We ran GGA-PBEsol on an As_{i} center in magnesia (charge state -1) and found that its nearest-neighbor As–O distance is 1.80 Å, its As–O stretching force constant for the nearest O atom is 24.6 eV/Å², its As–Mg interatomic distance (3 closest Mg neighbours) is 2.24 Å and its harmonic arsenic–magnesium stretch constant for the 3 closest magnesium atoms is 14.2 eV/Å². We ran r²SCAN on an As_{i} center in zinc(II) oxide (charge state +3) (remark: its structure depends on the supercell's size) and found that its As–O interatomic distance (2 closest O neighbours) is 1.80 Å, its harmonic arsenic–oxygen stretch constant for the 2 closest oxygen atoms is 16.1 eV/Å², its As–O distance (3rd nearest O atom) is 1.87 Å and its As–O bond-stretching force constant k (3rd closest O atom) is 10.5 eV/Å².